gaseous diethoxy(methyl)silane (SiHMe(OEt)2), O atom (bonded to C and Si; one of 2 alike), isolated, in vacuum / RPBE ΔSCF on r2SCAN+rVV10 geometries / O 1s binding energy (referenced to the vacuum level, calibrated to one measured line) 537.51 eV / O 1s core-level shift with respect to O bound to 2 H atoms in gaseous H2O -2.39 eV
Cl4V in P2_1/c / optB88-vdW//rev-vdW-DF2 (remark: not checked against measurements; open d shells are described poorly without a U) / Gibbs free energy of formation at 200 °C from solid V and Cl2 gas at 1 bar (harmonic approximation) -1.099 eV per atom / Gibbs free energy of formation at 300 °C from solid V and Cl2 gas at 1 bar (harmonic approximation) -1.045 eV per atom / Gibbs free energy of formation at 400 °C from solid V and Cl2 gas at 1 bar (harmonic approximation) -0.992 eV per atom
reaction Ta((CH3)3CN)(NH3)* → Ta((CH3)3CNH)(NH2)* on N-terminated ε-TaN(10-11) / RPBE//rev-vdW-DF2 (remark: this method puts whole depositions too far uphill) / reaction energy relative to isolated adsorbed species, without coadsorbate interactions -0.65 eV
O-precovered Ru(0001) (0.25 ML, hcp sites, 2×2), S atom (bonded to H and C, and to Ru of the surface; donating an H bond to O) of intact adsorbed EtSH, surface coverage 0.99 nm⁻² / r2SCAN ΔSCF on r2SCAN+rVV10 geometries (remark: not checked against measurements) / core-level S 2p3/2 binding-energy shift (relative to S bonded to H and C in gaseous EtSH, after adding the adsorbate-free surface's work function) -0.69 eV / initial-state part of the S 2p3/2 shift (relative to S bonded to H and C in gaseous EtSH, after adding the adsorbate-free surface's work function) 2.25 eV / final-state (screening) part of the S 2p3/2 shift (relative to S bonded to H and C in gaseous EtSH, after adding the adsorbate-free surface's work function) -2.94 eV